DFT results

We ran r2SCAN with spin–orbit coupling on beta-SnSe (remark: The undoped crystal's own electrons and holes change the coefficient by 10 μV/K or more up to 10¹⁸ per cm³ at 600 K and up to 10¹⁹ at 900 K, and the second set's often at heavier doping and lower temperature too. Those values hang on the gap, and on giving electrons and holes the same relaxation time. r2SCAN usually makes a gap too narrow. HSE06 gives these bands a gap of 0.45 eV) and found that its σ_a/τ (undoped, 300 K) is 0.0050 ×10¹⁸ per Ω m s, its σ_a/τ (undoped, 600 K) is 0.23 ×10¹⁸ per Ω m s, its σ_a/τ (undoped, 900 K) is 1.1 ×10¹⁸ per Ω m s, its intrinsic electrical conductivity in the b direction divided by the relaxation time at room temperature is 0.0086 ×10¹⁸ per Ω m s, its intrinsic electrical conductivity in the b direction divided by the relaxation time at 600 K is 0.42 ×10¹⁸ per Ω m s and its intrinsic electrical conductivity in the b direction divided by the relaxation time at 900 K is 2.2 ×10¹⁸ per Ω m s.

When ZnGeO3 (Pnma) (at 600 K) is calculated with r2SCAN, the phonon frequency below which 50% of the heat is carried for a grain size of 100 nm is 97 cm-1 and the phonon frequency below which 90% of the heat is carried for a grain size of 100 nm is 391 cm-1.

We ran HSE06 with spin–orbit coupling on holes in rock-salt RbI (Fm-3m, No. 225) and found that its Seebeck coefficient (1e+18 cm⁻³ doping, 300 K) is 620 uV/K, its Seebeck coefficient (1e+19 cm⁻³ doping, 300 K) is 422 uV/K, its Seebeck coefficient (1e+20 cm⁻³ doping, 300 K) is 231 uV/K and its Seebeck coefficient (1e+21 cm⁻³ doping, 300 K) is 84 uV/K.

When electrons in SrZnF4 (I41/a) is calculated with HSE06 with spin–orbit coupling, the Seebeck coefficient (1e+18 cm⁻³ doping, 900 K) is -560 uV/K, the Seebeck coefficient (1e+19 cm⁻³ doping, 900 K) is -363 uV/K and the Seebeck coefficient (1e+20 cm⁻³ doping, 900 K) is -177 uV/K.

We ran r2SCAN+rVV10 on ordered Ga0.8Al0.2Sb (R3m, No. 160) (at 600 K) and found that its lattice thermal conductivity (k_L) is 13 W m⁻¹ K⁻¹, its phonon thermal conductivity of the isotopically pure crystal is 13 W m⁻¹ K⁻¹, its κ_L at 100 nm grain size is 5.4 W m⁻¹ K⁻¹, its lattice heat diffusivity is 9.1 mm²/s, its ρc_v is 1.43 MJ/(m³ K) and its heat-capacity-weighted anharmonic linewidth (% of frequency) is 1.2.

When Na2O2 (P-62m, No. 189) (at 300 K) is calculated with r2SCAN, the κ_lat (a axis) is 4.8 W m⁻¹ K⁻¹, the lattice contribution to the b-axis thermal conductivity is 4.8 W m⁻¹ K⁻¹ and the LTC along the c-axis is 4.7 W m⁻¹ K⁻¹.

We ran r2SCAN+rVV10 and r2SCAN on Sr5Se7 (P-1, No. 2) and found that its wavenumber of the most intense infrared band is 167 cm-1, its maximum IR mode intensity is 284 km/mol, its total IR intensity is 1898 km/mol and its largest ω_LO among the polar modes is 257 cm-1.

When MnCu3 (Pm-3m, No. 221) is calculated with r2SCAN, the absolute Raman scattering efficiency of the strongest line is 0 ×10⁻⁹ per cm per sr and the total Raman scattering efficiency is 0 ×10⁻⁹ per cm per sr.

We ran r2SCAN+rVV10 on Tl2SnCl6 (Fm-3m) and found that its specific heat c_v at 298 K is 0.288 J/(g K).

When BaMg2P2 (P-3m1, No. 164) (at 600 K) is calculated with r2SCAN+rVV10, the upper cut-off frequency enclosing 50% of the integrated spectral thermal conductivity κ(ω) is 57 cm-1 and the upper cut-off frequency enclosing 90% of the integrated spectral thermal conductivity κ(ω) is 200 cm-1.

When LaPd (Cmcm, No. 63) is calculated with r2SCAN, the average linear thermal expansion coefficient at 1000 K is 13.5 ppm/°C.

We ran r2SCAN on ordered Na1.5Li0.5PbO3 (C2/m, No. 12) (at 300 K) and found that its cubic anharmonicity of the forces at classical thermal amplitudes as a percentage of the harmonic term is 19, its four-phonon scattering as a percentage of all scattering of heat-carrying phonons is 13 and its percentage of κ_lat carried by phonon coherences is 16.

We ran r2SCAN on BiAu3O6 (C2/m, No. 12) (at 600 K) and found that its upper cut-off frequency enclosing 50% of the integrated spectral thermal conductivity κ(ω) is 51 cm-1 and its upper cut-off frequency enclosing 90% of the integrated spectral thermal conductivity κ(ω) is 292 cm-1.

We ran r2SCAN on ordered Rb0.5Li0.5BH4 (Cmc21, No. 36) and found that its E_hull is 9 meV/atom, its energy of cohesion is 3.19 eV atom⁻¹ and its calculated density is 1.62 g cm⁻³.

We ran r2SCAN on CdC2H3PO3·H2O (Pmn21) and found that its refractive index n_a (E ∥ a) is 1.615, its index of refraction for b-polarized light is 1.689 and its refractive index for light polarized along the c axis is 1.717.

We ran r2SCAN with spin–orbit coupling on Ti3Pt4Sb4 (I-42m, No. 121) (remark: The undoped crystal's own electrons and holes change the coefficient by 10 μV/K or more up to 10¹⁹ per cm³ at 900 K, and the second set's often at heavier doping and lower temperature too. Those values hang on the gap, and on giving electrons and holes the same relaxation time. HSE06 gives these bands a gap of 1.37 eV) and found that its σ_a/τ (undoped, 600 K) is 0.0018 ×10¹⁸ per Ω m s, its σ_a/τ (undoped, 900 K) is 0.055 ×10¹⁸ per Ω m s, its undoped electrical conductivity over relaxation time along the c axis at 600 K is 0.0016 ×10¹⁸ per Ω m s and its undoped electrical conductivity over relaxation time along the c axis at 900 K is 0.047 ×10¹⁸ per Ω m s.